r2SCAN+rVV10 run on Ru monomer on Cu(100) with a quarter of the first-layer atoms replaced by Pt (remark: this method missed its lab check on metal adatoms; probably depends on the cell's size; the added element's arrangement is assumed; one such structure, met by chance) finished: adsorption energy from the free atom, once it has entered or rearranged the surface = -4.681 eV